{"formula": "Si6CSn4Ge", "sg": "P1", "case": "at 6 GPa", "xc": "optB86b-vdW", "density of electronic states g(E) within roughly 0.4 eV on either side of the Fermi level [states/eV per atom]": 0.094}
{"formula": "Al4Co5NiTa2", "sg": "I4/mmm, tetragonal", "xc": "PET-OMat-S (machine-learned potential)", "bulk modulus [GPa]": 183}